{"formula": "Gd7YO12", "sg": "I212121", "xc": "r²SCAN", "root-mean-square displacement of Gd along one axis at 0 K [Å]": 0.030, "root-mean-square displacement of Y along one axis at 0 K [Å]": 0.034, "root-mean-square displacement of O along one axis at 0 K [Å]": 0.056}
{"formula": "Ca1 F6 Pt1", "sg": "R3̄", "xc": "r²SCAN", "root-mean-square displacement of Ca along one axis at 0 K [Å]": 0.052, "root-mean-square displacement of Pt along one axis at 0 K [Å]": 0.034, "root-mean-square displacement of F along one axis at 0 K [Å]": 0.070}
{"formula": "Cs1 O8 S2 V1", "sg": "P3̄", "xc": "r2SCAN+U", "root-mean-square displacement of Cs along one axis at 0 K [Å]": 0.049, "root-mean-square displacement of V along one axis at 0 K [Å]": 0.041, "root-mean-square displacement of S along one axis at 0 K [Å]": 0.043, "root-mean-square displacement of O along one axis at 0 K [Å]": 0.063}
{"formula": "N1 V1", "sg": "I4₁md", "xc": "r²SCAN", "root-mean-square displacement of V along one axis at 0 K [Å]": 0.031, "root-mean-square displacement of N along one axis at 0 K [Å]": 0.047}
{"formula": "Hf1 S5 Y2", "sg": "Pnma", "xc": "r²SCAN", "root-mean-square displacement of Y along one axis at 0 K [Å]": 0.039, "root-mean-square displacement of Hf along one axis at 0 K [Å]": 0.031, "root-mean-square displacement of S along one axis at 0 K [Å]": 0.049}
{"formula": "PbSb2O6-type MnSb₂O₆", "xc": "r2SCAN+U", "root-mean-square displacement of Mn along one axis at 0 K [Å]": 0.046, "root-mean-square displacement of Sb along one axis at 0 K [Å]": 0.030, "root-mean-square displacement of O along one axis at 0 K [Å]": 0.053}
{"formula": "ZnBeTe2", "sg": "Pmc21", "xc": "r2SCAN+rVV10", "root-mean-square displacement of Zn along one axis at 0 K [Å]": 0.048, "root-mean-square displacement of Be along one axis at 0 K [Å]": 0.071, "root-mean-square displacement of Te along one axis at 0 K [Å]": 0.038}
{"formula": "Ag1 Cu1 Ga2 O4", "sg": "P6̄m2", "xc": "r²SCAN", "root-mean-square displacement of Ag along one axis at 0 K [Å]": 0.039, "root-mean-square displacement of Cu along one axis at 0 K [Å]": 0.047, "root-mean-square displacement of Ga along one axis at 0 K [Å]": 0.036, "root-mean-square displacement of O along one axis at 0 K [Å]": 0.050}
{"formula": "Au1 Ba2 Bi1", "sg": "Fm3̄m", "xc": "r2SCAN+rVV10", "root-mean-square displacement of Ba along one axis at 0 K [Å]": 0.044, "root-mean-square displacement of Au along one axis at 0 K [Å]": 0.052, "root-mean-square displacement of Bi along one axis at 0 K [Å]": 0.038}
{"formula": "P3-NaVS₂", "xc": "r²SCAN", "root-mean-square displacement of Na along one axis at 0 K [Å]": 0.069, "root-mean-square displacement of V along one axis at 0 K [Å]": 0.047, "root-mean-square displacement of S along one axis at 0 K [Å]": 0.051}
{"formula": "Al2 Ni1 S4", "sg": "P4₁22", "xc": "r²SCAN", "root-mean-square displacement of Ni along one axis at 0 K [Å]": 0.044, "root-mean-square displacement of Al along one axis at 0 K [Å]": 0.050, "root-mean-square displacement of S along one axis at 0 K [Å]": 0.048}
{"formula": "ordered Sr₀.₂₅Ca₀.₇₅F₂", "sg": "Pm3̄m", "xc": "r²SCAN", "root-mean-square displacement of Sr along one axis at 0 K [Å]": 0.038, "root-mean-square displacement of Ca along one axis at 0 K [Å]": 0.047, "root-mean-square displacement of F along one axis at 0 K [Å]": 0.062}
{"formula": "P1 Sc1 Ta1", "sg": "Pnma", "xc": "r²SCAN", "root-mean-square displacement of Sc along one axis at 0 K [Å]": 0.042, "root-mean-square displacement of Ta along one axis at 0 K [Å]": 0.026, "root-mean-square displacement of P along one axis at 0 K [Å]": 0.044}
{"formula": "B2 TiCo", "sg": "Pm-3m", "xc": "r²SCAN", "root-mean-square displacement of Ti along one axis at 0 K [Å]": 0.041, "root-mean-square displacement of Co along one axis at 0 K [Å]": 0.041}
{"formula": "LiBrO₄·3H₂O", "sg": "P6₃mc", "xc": "r2SCAN+rVV10", "root-mean-square displacement of Li along one axis at 0 K [Å]": 0.090, "root-mean-square displacement of H along one axis at 0 K [Å]": 0.154, "root-mean-square displacement of Br along one axis at 0 K [Å]": 0.044, "root-mean-square displacement of O along one axis at 0 K [Å]": 0.073}
{"formula": "Ba2Cd(BO3)2", "sg": "C2/m", "xc": "r²SCAN", "root-mean-square displacement of Ba along one axis at 0 K [Å]": 0.037, "root-mean-square displacement of Cd along one axis at 0 K [Å]": 0.038, "root-mean-square displacement of B along one axis at 0 K [Å]": 0.054, "root-mean-square displacement of O along one axis at 0 K [Å]": 0.062}